Calculated properties

Task: estimate the DFT-PBEsol result for AgAl (0001) (R-3m) (9.0 Å film) (remark: doubtful: it includes the strain energy of another functional's geometry).
Answer: surface energy per unit area 1.09 J/m^2